N12-SX run on SnAt2 (P6_3mc), free-standing 2D crystal, 3 layers finished: ionization potential = 5.34 eV
GGA-PBEsol run on Sb2OS2 (antimony oxysulfide) (Cmc2_1), (1 1 0) slab, 14.8 Å film finished: ionization potential = 5.66 eV
MS1 run on Tl2O2ClBr (Pmm2), free-standing 2D crystal, 1 layer (remark: doubtful) finished: ionization potential = 7.58 eV
r2SCAN+D3(BJ) run on V2CdBr6 (C2/m), free-standing 2D crystal, 1 layer (remark: not the ground state) finished: ionization potential = 5.36 eV